Simulation summary

Task: estimate the PBEsol result for super-Cmcm indium antimonide (remark: doubtful).
Answer: near-Fermi-level density of states (DOS, window half-width ≈ 0.4 eV) 0.365 states/eV per atom

Q: What does PBEsol give for Ta2Pd4Ag3 in C2/m?
A: The near-Fermi-level density of states (DOS, window half-width ≈ 0.4 eV) is 0.390 states/eV per atom.

Q: What does HSE03 give for a V<sub>O</sub><sup>×</sup> center in Sr<sub>2</sub>TiOsO<sub>6</sub> in Fm-3m, #225 (40-atom host supercell) (remark: doubtful: the run may have ended in a false, metastable or unconverged electronic or spin state)?
A: The near-Fermi-level density of states (DOS, window half-width ≈ 0.4 eV) is 0.411 states/eV per atom.

Q: What does rev-vdW-DF2 give for NbPt2S3Te3 in Cm?
A: The near-Fermi-level density of states (DOS, window half-width ≈ 0.4 eV) is 0.542 states/eV per atom.

Task: estimate the PBEsol result for a neutral Zn vacancy (9-fold site) in Zn13Al2 in R-3m (30-atom cell).
Answer: near-Fermi-level density of states (DOS, window half-width ≈ 0.4 eV) 0.319 states/eV per atom

Task: estimate the HSE06 result for a Pt<sub>Ru</sub> center in TiRu<sub>4</sub>Al<sub>3</sub> in I4/mmm, #139 (1-in-16 replacement).
Answer: near-Fermi-level density of states (DOS, window half-width ≈ 0.4 eV) 0.464 states/eV per atom

Task: estimate the PBEsol result for a Ti<sub>Ta</sub> center (site 1 of 3) in Ta<sub>5</sub>Al<sub>3</sub> in Cmmm, #65 (1-in-20 replacement).
Answer: near-Fermi-level density of states (DOS, window half-width ≈ 0.4 eV) 0.637 states/eV per atom

Task: estimate the LDA result for a V<sub>Sc</sub><sup>×</sup> center (site 1 of 3) in Sc<sub>3</sub>ZrO<sub>6</sub> in P2<sub>1</sub>/m, #11 (40-atom host supercell).
Answer: near-Fermi-level density of states (DOS, window half-width ≈ 0.4 eV) 0.058 states/eV per atom

Q: What does HSEsol give for O substituting for N in V4N2PAs in P-6m2 (1 in 8)?
A: The near-Fermi-level density of states (DOS, window half-width ≈ 0.4 eV) is 0.491 states/eV per atom.

Q: What does LDA give for Ta substituting for V in L10 VIr in P4/mmm (1 in 16)?
A: The near-Fermi-level density of states (DOS, window half-width ≈ 0.4 eV) is 1.050 states/eV per atom.

Q: What does HSE06 give for TaNb3Mo in P-1?
A: The near-Fermi-level density of states (DOS, window half-width ≈ 0.4 eV) is 0.883 states/eV per atom.

Task: estimate the LDA result for a Ca<sub>i</sub><sup>×</sup> center in CaAg<sub>8</sub>Zn<sub>4</sub> in C2/m, #12 (26-atom host supercell).
Answer: near-Fermi-level density of states (DOS, window half-width ≈ 0.4 eV) 0.327 states/eV per atom

Task: estimate the vdW-DF2 result for a neutral Si vacancy (5-fold site) in Ba2ZnGa4Si3 in P-4m2 (30-atom cell).
Answer: near-Fermi-level density of states (DOS, window half-width ≈ 0.4 eV) 0.374 states/eV per atom

Q: What does LDA give for an As<sub>Si</sub> center (site 1 of 2) in Nb<sub>2</sub>IrPdSi<sub>2</sub> in Pmc2<sub>1</sub>, #26 (1-in-8 replacement)?
A: The near-Fermi-level density of states (DOS, window half-width ≈ 0.4 eV) is 0.543 states/eV per atom.

Q: What does r2SCAN give for ordered ZrTa<sub>0.25</sub>Nb<sub>0.75</sub>N<sub>2</sub> in Amm2, #38?
A: The near-Fermi-level density of states (DOS, window half-width ≈ 0.4 eV) is 0.389 states/eV per atom.

Q: What does LDA give for an Au<sub>Al</sub><sup>×</sup> center in MgScAu<sub>4</sub>Al<sub>2</sub> in R-3m, #166 (32-atom host supercell)?
A: The near-Fermi-level density of states (DOS, window half-width ≈ 0.4 eV) is 0.395 states/eV per atom.

Q: What does AM05 give for ScTi<sub>3</sub>As<sub>2</sub> in I4mm, #107?
A: The near-Fermi-level density of states (DOS, window half-width ≈ 0.4 eV) is 0.830 states/eV per atom.

Task: estimate the r2SCAN+SOC result for a neutral Ti-on-Ga antisite (next to 4 Ga, 1 Hf and 7 Ti) in HfTi5Ga6 in Immm (36-atom cell).
Answer: near-Fermi-level density of states (DOS, window half-width ≈ 0.4 eV) 0.734 states/eV per atom

Task: estimate the HSEsol result for PuAl<sub>3</sub> in R-3m, #166 (remark: not the ground state).
Answer: near-Fermi-level density of states (DOS, window half-width ≈ 0.4 eV) 0.315 states/eV per atom, near-E<sub>F</sub> spin polarization -2.75 % and largest atomic spin magnetic moment 4.754 μ_B

Task: estimate the r2SCAN result for Cd substituting for Cu in Cu2GeTe3 in Imm2 (25% Cd).
Answer: near-Fermi-level density of states (DOS, window half-width ≈ 0.4 eV) 0.183 states/eV per atom

Task: estimate the HSE06 result for Sn substituting for Ni in NiSe2 in I41/amd (1 in 8).
Answer: near-Fermi-level density of states (DOS, window half-width ≈ 0.4 eV) 0.187 states/eV per atom

Q: What does LDA give for ordered Hf<sub>0.8</sub>Ti<sub>0.2</sub>C in I4/m, #87?
A: The near-Fermi-level density of states (DOS, window half-width ≈ 0.4 eV) is 0.148 states/eV per atom.

Q: What does r2SCAN give for PdPt<sub>3</sub>Ge<sub>2</sub> in Pmc2<sub>1</sub>, #26?
A: The near-Fermi-level density of states (DOS, window half-width ≈ 0.4 eV) is 0.190 states/eV per atom.

Task: estimate the LDA result for Hf<sub>2</sub>Zr<sub>6</sub>SiCN<sub>4</sub> in C2, #5.
Answer: near-Fermi-level density of states (DOS, window half-width ≈ 0.4 eV) 0.533 states/eV per atom

Q: What does HSE06 give for Hf<sub>4</sub>CuGa in P4/mcc, #124?
A: The near-Fermi-level density of states (DOS, window half-width ≈ 0.4 eV) is 0.836 states/eV per atom.

Q: What does HISS give for a Sn<sub>In</sub> center in Cu<sub>4</sub>In in C2/c, #15 (1-in-6 replacement)?
A: The near-Fermi-level density of states (DOS, window half-width ≈ 0.4 eV) is 0.219 states/eV per atom.

Task: estimate the PBEsol result for a Pd<sub>Ag</sub> center in Au<sub>5</sub>AgGa<sub>2</sub> in I4/mcm, #140 (1-in-4 replacement).
Answer: near-Fermi-level density of states (DOS, window half-width ≈ 0.4 eV) 0.256 states/eV per atom

Task: estimate the PBEsol result for Hf<sub>6</sub>InN in R-3, #148.
Answer: near-Fermi-level density of states (DOS, window half-width ≈ 0.4 eV) 0.817 states/eV per atom

Task: estimate the PBEsol result for a V<sub>Al</sub><sup>×</sup> center (next to 8 Al and 2 Rh) in LaRhAl<sub>11</sub> in P-1, #2 (26-atom host supercell).
Answer: near-Fermi-level density of states (DOS, window half-width ≈ 0.4 eV) 0.404 states/eV per atom

Task: estimate the r2SCAN+rVV10 result for a P<sub>N</sub> center in Ca<sub>3</sub>WN<sub>3</sub> in P6<sub>3</sub>/m, #176 (1-in-12 replacement).
Answer: near-Fermi-level density of states (DOS, window half-width ≈ 0.4 eV) 0.376 states/eV per atom

Task: estimate the r2SCAN result for Nb<sub>3</sub>CN<sub>2</sub> in Immm, #71.
Answer: near-Fermi-level density of states (DOS, window half-width ≈ 0.4 eV) 0.381 states/eV per atom

Task: estimate the HSE12s result for an In<sub>Ga</sub> center (site 2 of 5) in Ba<sub>2</sub>CuGa<sub>7</sub> in Cmm2, #35 (1-in-21 replacement) (remark: doubtful).
Answer: near-Fermi-level density of states (DOS, window half-width ≈ 0.4 eV) 0.302 states/eV per atom